Simulation summary

compound; case; method; remark; result
Re-doped β-Ga2O3 (C2/m, 8.33% of Ga sites substituted, 3.2×10²¹ cm⁻³); periodic array of neutral dopants, site beside 6 O, at the undoped r2SCAN lattice, no spin-orbit coupling; LAK on r2SCAN geometries; "the same calculation in HSE06 missed its lab check; dopant states pin the Fermi level, so the carrier count is an estimate"; "rise of the absorption edge (undoped host with as many electrons in rigid bands) 0.557 eV; optical effective mass (undoped host with as many electrons in rigid bands) 0.350 m_e; unscreened plasma energy (undoped host with as many electrons in rigid bands) 1.12 eV"
InGaZnO4 (R3m) with Ta on 11.1% of the Ga sites (1.4×10²¹ cm⁻³); crystal with Ga and Zn in separate layers, periodic array of neutral dopants, at the undoped r2SCAN lattice, site symmetry m, no spin-orbit coupling; r2SCAN; "the same calculation in HSE06 missed its lab check; another form is close in energy, and other methods may prefer it"; "rise of the absorption edge (undoped host with as many electrons in rigid bands) 1.882 eV; optical effective mass (undoped host with as many electrons in rigid bands) 0.639 m_e; unscreened plasma energy (undoped host with as many electrons in rigid bands) 2.42 eV"
GaSb:Ge (F-43m, N_Ge = 5.5×10²⁰ cm⁻³, 3.12% of Ga sites); periodic array of neutral dopants, at the undoped r2SCAN+rVV10 lattice, no spin-orbit coupling; r2SCAN; the same calculation in HSE06 missed its lab check; "rise of the absorption edge (undoped host with as many electrons in rigid bands) 0.592 eV; optical effective mass (undoped host with as many electrons in rigid bands) 0.171 m_e; unscreened plasma energy (undoped host with as many electrons in rigid bands) 2.11 eV"
Se-doped GaAlAs2 (P-4m2, 1.56% of As sites substituted, 3.4×10²⁰ cm⁻³); ordered alloy, periodic array of neutral dopants, at the undoped r2SCAN lattice, no spin-orbit coupling; r2SCAN; "the same calculation in HSE06 missed its lab check; the sampled k-points may miss some valleys"; "rise of the absorption edge (undoped host with as many electrons in jellium) 0.309 eV; optical effective mass (undoped host with as many electrons in jellium) 0.276 m_e; unscreened plasma energy (undoped host with as many electrons in jellium) 1.31 eV"
ZnTe:As (F-43m, N_As = 2.8×10²⁰ cm⁻³, 1.56% of Te sites); periodic array of neutral dopants, at the undoped r2SCAN+rVV10 lattice, no spin-orbit coupling; TASK on r2SCAN geometries; the same calculation in HSE06 missed its lab check; "rise of the absorption edge (undoped host with as many holes in rigid bands) 0.199 eV; optical effective mass (undoped host with as many holes in rigid bands) 0.507 m_e; unscreened plasma energy (undoped host with as many holes in rigid bands) 0.869 eV"
ZnO:Nb (P6_3mc, N_Nb = 5.9×10²⁰ cm⁻³, substitutional on 1.39% of the Zn sublattice); periodic array of neutral dopants, at the undoped r2SCAN lattice, site symmetry m, no spin-orbit coupling; TASK on r2SCAN geometries; "the same calculation in HSE06 missed its lab check; another form is close in energy, and other methods may prefer it"; "rise of the absorption edge (undoped host with as many electrons in rigid bands) 1.281 eV; optical effective mass (undoped host with as many electrons in rigid bands) 0.460 m_e; unscreened plasma energy (undoped host with as many electrons in rigid bands) 1.88 eV"
InN:S (P6_3mc, N_S = 8.9×10²⁰ cm⁻³, substitutional on 2.78% of the N sublattice); periodic array of neutral dopants, at the undoped r2SCAN lattice, no spin-orbit coupling; TASK on r2SCAN geometries; the same calculation in HSE06 missed its lab check; "rise of the absorption edge (undoped host with as many electrons in rigid bands) 1.693 eV; optical effective mass (undoped host with as many electrons in rigid bands) 0.390 m_e; unscreened plasma energy (undoped host with as many electrons in rigid bands) 1.77 eV"
Cl-doped Zn2SnO4 (P4122), 3.12% Cl_O, 1.5×10²¹ cm⁻³; periodic array of neutral dopants, site beside 3 Zn and 1 Sn, at the undoped r2SCAN lattice, site symmetry 1, no spin-orbit coupling; r2SCAN; the same calculation in HSE06 missed its lab check; "rise of the absorption edge (undoped host with as many electrons in rigid bands) 1.375 eV; optical effective mass (undoped host with as many electrons in rigid bands) 0.471 m_e; unscreened plasma energy (undoped host with as many electrons in rigid bands) 2.13 eV"
cubic ZnS (F-43m) with Cl on 3.12% of the S sites (8.0×10²⁰ cm⁻³); periodic array of neutral dopants, at the undoped r2SCAN lattice, no spin-orbit coupling; r2SCAN; the same calculation in HSE06 missed its lab check; "rise of the absorption edge (undoped host with as many electrons in rigid bands) 1.116 eV; optical effective mass (undoped host with as many electrons in rigid bands) 0.455 m_e; unscreened plasma energy (undoped host with as many electrons in rigid bands) 1.56 eV"
Si-doped GaAlAs2 (P-4m2, 6.25% of Al sites substituted, 6.8×10²⁰ cm⁻³); ordered alloy, periodic array of neutral dopants, at the undoped r2SCAN lattice, no spin-orbit coupling; HSE06 on r2SCAN geometries; this method missed its lab check; "rise of the absorption edge (undoped host with as many electrons in rigid bands) 0.358 eV; optical effective mass (undoped host with as many electrons in rigid bands) 0.325 m_e; unscreened plasma energy (undoped host with as many electrons in rigid bands) 1.70 eV"
MgZnO2 (Pmc2₁) containing 6.6×10²⁰ cm⁻³ Al dopants on Mg sites (Al occupancy of 3.12% of the Mg sites); ordered alloy, periodic array of neutral dopants, at the undoped r2SCAN lattice, no spin-orbit coupling; r2SCAN; the same calculation in HSE06 missed its lab check; "rise of the absorption edge (undoped host with as many electrons in rigid bands) 0.760 eV; optical effective mass (undoped host with as many electrons in rigid bands) 0.439 m_e; unscreened plasma energy (undoped host with as many electrons in rigid bands) 1.44 eV"
Cd-doped GaAlAs2 (P-4m2, 1.4×10²¹ cm⁻³, 12.5% of Ga sites substituted); ordered alloy, periodic array of neutral dopants, at the undoped r2SCAN lattice, no spin-orbit coupling; HSE06 on r2SCAN geometries; this method missed its lab check; "rise of the absorption edge 0.372 eV; optical effective mass of the holes 0.518 m_e; unscreened plasma energy 1.91 eV"
ZnO (P63mc) with Lu on 1.39% of the Zn sites (5.9×10²⁰ cm⁻³); periodic array of neutral dopants, at the undoped r2SCAN lattice, no spin-orbit coupling; LAK on r2SCAN geometries; the same calculation in HSE06 missed its lab check; "rise of the absorption edge (undoped host with as many electrons in rigid bands) 0.923 eV; optical effective mass (undoped host with as many electrons in rigid bands) 0.398 m_e; unscreened plasma energy (undoped host with as many electrons in rigid bands) 1.43 eV"
InAs:Ca (F-43m, N_Ca = 5.6×10²⁰ cm⁻³, 3.12% of In sites); periodic array of neutral dopants, at the undoped r2SCAN+rVV10 lattice, no spin-orbit coupling; HSE06 on r2SCAN geometries; this method missed its lab check; "rise of the absorption edge (undoped host with as many holes in rigid bands) 0.387 eV; optical effective mass (undoped host with as many holes in rigid bands) 0.450 m_e; unscreened plasma energy (undoped host with as many holes in rigid bands) 1.30 eV"
Sb-doped Zn2SnO4 (P4122), 25% Sb_Sn, 3.1×10²¹ cm⁻³; periodic array of neutral dopants, at the undoped r2SCAN lattice, no spin-orbit coupling; r2SCAN; the same calculation in HSE06 missed its lab check; "rise of the absorption edge (undoped host with as many electrons in rigid bands) 1.912 eV; optical effective mass (undoped host with as many electrons in rigid bands) 0.591 m_e; unscreened plasma energy (undoped host with as many electrons in rigid bands) 2.68 eV"
InGaZnO4 (R3m) doped with zirconium to 4.9×10²⁰ atoms/cm³ (4% of the indium sites); crystal with Ga and Zn in separate layers, periodic array of neutral dopants, at the undoped r2SCAN lattice, no spin-orbit coupling; r2SCAN; the same calculation in HSE06 missed its lab check; "rise of the absorption edge (undoped host with as many electrons in rigid bands) 0.794 eV; optical effective mass (undoped host with as many electrons in rigid bands) 0.354 m_e; unscreened plasma energy (undoped host with as many electrons in rigid bands) 1.38 eV"
bulk ZnTe (F-43m) in which Al substitutes for 6.25% of the Zn (N_Al = 1.1×10²¹ cm⁻³); periodic array of neutral dopants, at the undoped r2SCAN+rVV10 lattice, no spin-orbit coupling; r2SCAN; "the same calculation in HSE06 missed its lab check; the sampled k-points may miss some valleys"; "rise of the absorption edge (undoped host with as many electrons in jellium) 0.759 eV; optical effective mass (undoped host with as many electrons in jellium) 0.282 m_e; unscreened plasma energy (undoped host with as many electrons in jellium) 2.33 eV"
Br-doped SnO2 (P42/mnm, 1.04% of O sites substituted, 5.7×10²⁰ cm⁻³); periodic array of neutral dopants, at the undoped r2SCAN lattice, site symmetry mm2, no spin-orbit coupling; LAK on r2SCAN geometries; "the same calculation in HSE06 missed its lab check; another form is close in energy, and other methods may prefer it"; "rise of the absorption edge (undoped host with as many electrons in rigid bands) 0.990 eV; optical effective mass (undoped host with as many electrons in rigid bands) 0.350 m_e; unscreened plasma energy (undoped host with as many electrons in rigid bands) 1.50 eV"
bulk ZnSe (F-43m) in which As substitutes for 6.25% of the Se (N_As = 1.4×10²¹ cm⁻³); periodic array of neutral dopants, at the undoped r2SCAN lattice, no spin-orbit coupling; r2SCAN; the same calculation in HSE06 missed its lab check; rise of the absorption edge 0.227 eV
Al-substituted Zn2SnO4 (P4122) (3.12% Zn-site substitution, [Al] = 7.7×10²⁰ cm⁻³); periodic array of neutral dopants, site beside 6 O, at the undoped r2SCAN lattice, no spin-orbit coupling; LAK on r2SCAN geometries; the same calculation in HSE06 missed its lab check; "rise of the absorption edge (undoped host with as many electrons in rigid bands) 0.942 eV; optical effective mass (undoped host with as many electrons in rigid bands) 0.400 m_e; unscreened plasma energy (undoped host with as many electrons in rigid bands) 1.63 eV"
Ti-substituted Zn2SnO4 (P4122) (3.12% Zn-site substitution, [Ti] = 7.7×10²⁰ cm⁻³); periodic array of neutral dopants, site beside 6 O, at the undoped r2SCAN lattice, no spin-orbit coupling; TASK on r2SCAN geometries; the same calculation in HSE06 missed its lab check; "rise of the absorption edge (undoped host with as many electrons in rigid bands) 0.881 eV; optical effective mass (undoped host with as many electrons in rigid bands) 0.416 m_e; unscreened plasma energy (undoped host with as many electrons in rigid bands) 1.60 eV"
CdTe (F-43m) with P on 1.56% of the Te sites (2.3×10²⁰ cm⁻³); periodic array of neutral dopants, at the undoped r2SCAN+rVV10 lattice, no spin-orbit coupling; LAK on r2SCAN geometries; the same calculation in HSE06 missed its lab check; "rise of the absorption edge 0.139 eV; optical effective mass of the holes 0.627 m_e; unscreened plasma energy 0.704 eV"
MgZnO2 (Pmc2₁) containing 6.6×10²⁰ cm⁻³ F dopants on O sites (F occupancy of 1.56% of the O sites); ordered alloy, periodic array of neutral dopants, site beside 2 Mg and 2 Zn, at the undoped r2SCAN lattice, site symmetry m, no spin-orbit coupling; LAK on r2SCAN geometries; "the same calculation in HSE06 missed its lab check; another form is close in energy, and other methods may prefer it"; "rise of the absorption edge (undoped host with as many electrons in rigid bands) 0.746 eV; optical effective mass (undoped host with as many electrons in rigid bands) 0.441 m_e; unscreened plasma energy (undoped host with as many electrons in rigid bands) 1.44 eV"